Q: What does TPSS give for SnCd5Se5Te (P3m1)?
A: The theoretical band-gap energy is 0.00 eV.